amorphous InGaZnO4 (cooled at 270 K/ps), O atom (neighbours Ga at 1.94 Å (which has 3 O), In at 2.11 Å (5 O), In at 2.20 Å (5 O), In at 2.28 Å (6 O); 3.57 Å from the defect) at an O vacancy holding one H (charge 0; as H on metal; the missing O was bonded to 2 In and 1 Ga; nearest metals Ga at 1.9 Å, In at 2.3 Å, Zn at 2.7 Å, In at 2.7 Å and In at 3.6 Å) by HSE06 on r²SCAN geometries (remark: not checked against measurements; a learned potential made the glass; it may ionize in a larger cell; this form is never the stable one in HSE06) -> isotropic ¹⁷O hyperfine coupling -81.6 MHz, principal ¹⁷O hyperfine value (smallest in size) -72.5 MHz, principal ¹⁷O hyperfine value (middle in size) -72.9 MHz, principal ¹⁷O hyperfine value (largest in size) -99.3 MHz